1. CuMg2GaS4 [I-42m], Co on Mg's site: r²SCAN with HSE06 band edges (remark: further charges may be stable) transition level above valence band (0/-1) 2.49 eV, transition level below conduction band (0/-1) 0.47 eV
2. Ge4Se3S [P-1], La on Ge's site, site 2i at 0.24 0.87 0.38: DD-RSH-CAM (remark: further charges may be stable) transition level above valence band (+1/0) 1.44 eV, transition level below conduction band (+1/0) 0.01 eV
3. Y4Ga2O9 [P21/c, monoclinic], vacancy on the Ga sublattice (V(Ga)), site 4e at 0.09 0.67 0.39: HSE06 (remark: further charges may be stable) transition level above valence band (+3/+1) 1.01 eV, transition level below conduction band (+3/+1) 4.33 eV, transition level above valence band (+1/0) 1.86 eV, transition level below conduction band (+1/0) 3.48 eV, transition level above valence band (0/-1) 1.89 eV, transition level below conduction band (0/-1) 3.45 eV
4. Cd2TeSe [I-42d, tetragonal], N incorporated on the Se sublattice (N(Se)): r²SCAN+rVV10 with HSE06 band edges transition level above valence band (0/-1) 0.05 eV, transition level below conduction band (0/-1) 1.42 eV
5. Sr3Al2P4 [C2/c, monoclinic], H at an interstitial site (H(i)): HSE06 transition level above valence band (+1/-1) 1.38 eV, transition level below conduction band (+1/-1) 0.60 eV
6. high-pressure clinoenstatite (magnesium metasilicate) [C2/c, monoclinic], Co incorporated on the Mg sublattice (Co(Mg)), site 4e at 0 0.1 0.25: HSE06 transition level above valence band (+1/0) 1.32 eV, transition level below conduction band (+1/0) 5.32 eV, transition level above valence band (0/-1) 5.80 eV, transition level below conduction band (0/-1) 0.84 eV
7. CdZnSe2 [P-4m2, tetragonal], In incorporated on the Cd sublattice (In(Cd)): HSE06 transition level above valence band (+1/0) 1.82 eV, transition level below conduction band (+1/0) 0.02 eV
8. Ba2AsSe3Br [Pnma, orthorhombic], O incorporated on the Br sublattice (O(Br)): r²SCAN+rVV10 with HSE06 band edges (remark: further charges may be stable) transition level above valence band (0/-1) 0.47 eV, transition level below conduction band (0/-1) 2.12 eV
9. zinc-blende gallium(III) antimonide, vacancy–H defect pair (V(Sb)–H(i)): HSE06 (remark: v_Sb–H_i(-1) can rearrange into a lower defect; v_Sb–H_i can rearrange into a lower defect) transition level above valence band (0/-1) 0.69 eV, transition level below conduction band (0/-1) 0.07 eV
10. α-quartz SiO2 [P3221], C on O's site next to P on Si's site: r2SCAN (remark: C_O–P_Si(-1) is lower with its parts further apart; C_O–P_Si(-3) has rearranged away from the named sites; the host may rearrange around C_O–P_Si(-3); C_O–P_Si(-3) may not be converged; at or just beyond a band edge in HSE06) transition level above valence band (-1/-3) 6.98 eV
11. HfSiO4 (hafnium(IV) silicate) [I41/amd, tetragonal], vacancy–vacancy defect pair (V(Hf)–V(O)): r2SCAN transition level above valence band (0/-2) 0.79 eV, transition level above valence band (-2/-3) 3.76 eV
12. h-boron nitride, C–N defect pair (C(B)–N(B)): r2SCAN transition level above valence band (+2/+1) 0.10 eV, transition level above valence band (+1/0) 2.14 eV, transition level above valence band (0/-1) 3.88 eV
13. AgCuCdSiSe4 [I-4, tetragonal], Pm incorporated on the Cd sublattice (Pm(Cd)): DD-RSH-CAM (remark: 4f levels left out) transition level above valence band (+1/0) 1.84 eV, transition level below conduction band (+1/0) 0.01 eV
14. wurtzite ZnO [P63mc], Si on Zn's site next to Si on Zn's site: PBE0 (remark: Si_Zn–Si_Zn(+4) may not be converged; at or just beyond a band edge in HSE06) transition level above valence band (+4/+2) 2.92 eV, transition level below conduction band (+4/+2) 0.30 eV
15. Li2O2 (dilithium peroxide) [C2/m, monoclinic], S incorporated on the O sublattice (S(O)): HSE06 transition level above valence band (+1/0) 0.98 eV, transition level below conduction band (+1/0) 3.93 eV
16. HfZrO4 (hafnium zirconate) [Pc, monoclinic], La–Ta defect pair (La(Hf)–Ta(Hf)), an ordered alloy: HSE06 (remark: some electrons of La_Hf–Ta_Hf(-3) may be the host's own) transition level above valence band (-2/-3) 5.18 eV, transition level below conduction band (-2/-3) 0.40 eV
17. C6H5Cu2N5 [P21/c, monoclinic], S incorporated on the N sublattice (S(N)), site 4e at 0.29 0.06 0.78: r²SCAN+rVV10 with HSE06 band edges (remark: further charges may be stable) transition level above valence band (+1/0) 1.42 eV, transition level below conduction band (+1/0) 1.58 eV
18. Ba2NH (barium hydride nitride) [R-3m, rhombohedral], Ho incorporated on the Ba sublattice (Ho(Ba)): HSE06 (remark: further charges may be stable; 4f levels left out) transition level above valence band (+1/0) 1.98 eV, transition level below conduction band (+1/0) 0.00 eV
19. chalcopyrite silver selenogallate, Si incorporated on the Ga sublattice (Si(Ga)): r²SCAN with HSE06 band edges (remark: further charges may be stable) transition level above valence band (+1/0) 1.39 eV, transition level below conduction band (+1/0) 0.01 eV
20. BiRhS [P213, cubic], Cl incorporated on the S sublattice (Cl(S)): DD-RSH-CAM (remark: further charges may be stable) transition level above valence band (+1/0) 0.76 eV, transition level below conduction band (+1/0) 0.00 eV
21. Ba2Ge2Te5 [Pna21, orthorhombic], vacancy on the Ge sublattice (V(Ge)), site 4a at 0.06 0.52 0.36: r²SCAN+rVV10 with HSE06 band edges (remark: further charges may be stable) transition level above valence band (+2/0) 0.43 eV, transition level below conduction band (+2/0) 0.92 eV, transition level above valence band (0/-1) 1.02 eV, transition level below conduction band (0/-1) 0.33 eV, transition level above valence band (-1/-2) 1.04 eV, transition level below conduction band (-1/-2) 0.31 eV
22. AgZn3GaS5 [P1, triclinic], vacancy on the S sublattice (V(S)), site 1a at 0.1 0.13 0.4: DD-RSH-CAM (remark: further charges may be stable) transition level above valence band (+2/0) 1.44 eV, transition level below conduction band (+2/0) 2.07 eV, transition level above valence band (0/-2) 3.13 eV, transition level below conduction band (0/-2) 0.37 eV
23. La4Al2O9 [P21/c], La on Al's site, site 4e at 0.15 0.19 0.62: DD-RSH-CAM transition level above valence band (-2/-3) 6.55 eV, transition level below conduction band (-2/-3) 0.66 eV, transition level above valence band (-3/-4) 7.09 eV, transition level below conduction band (-3/-4) 0.11 eV
24. WSb2O6 [P-1, triclinic], H at an interstitial site (H(i)): r²SCAN with HSE06 band edges transition level above valence band (+1/0) 2.43 eV, transition level below conduction band (+1/0) 0.01 eV